DFT results

RuO4 adsorbed on a full inhibitor layer of 3-hexyne (bound by hexyne → C6H9* + ½ H2; 2.8 per nm²) on clean (100) surface of TiN (A = 1.78 nm² per cell) was studied in optB88-vdW//r2SCAN+rVV10 (remark: not checked against measurements; its electronic state is in doubt), where its E_ads of the molecule (negative = bound) equals -4.10 eV.

C2H5 on the (0001) surface of ruthenium was studied in rev-vdW-DF2 (remark: this method missed its lab check), where its E_form using CH4 gas and H2 gas as references equals 0.74 eV.

Within DFT-r2SCAN, the C_O-Hf_Al complex in α-Al2O3 (R-3c, #167) (charge -1, C1 symmetry, local vibrational mode: the highest of 2) (remark: its lab check passed, but had no case like this) is found to have a change in harmonic wavenumber when the defect's carbon-12 atom is replaced by carbon-13 of -35.1 cm⁻¹.

the CHC(O)CC(C)O + O → CC(O)CC(C)O + OH reaction with all species adsorbed on Mo(321) was studied in harmonic transition-state theory on r2SCAN+rVV10//rev-vdW-DF2 (remark: the same calculation in rev-vdW-DF2 missed its lab check on barriers), where its log10 of the site-normalized forward rate constant in s⁻¹ at unit coverages, 200 °C equals -3.4, its log10 of the site-normalized forward rate constant in s⁻¹ at unit coverages, 300 °C equals -0.4, its log10 of the site-normalized forward rate constant in s⁻¹ at unit coverages, 400 °C equals 1.6 and its 300 °C reverse rate constant per site at unit coverages, log10(k/s⁻¹) equals 6.5.